Calculated properties

r²SCAN+rVV10 run on bare (110) surface of In0.5Ga0.5As, etch step Cl2(g) → Cl (on 1 As) + Cl (on 1 Ga) (Cl2 breaking its Cl-Cl bond), lateral cell size: 1.46 nm² (remark: the alloy is an ordered stand-in) finished: scissile Cl–Cl bond length in the transition-state geometry = 2.41 Å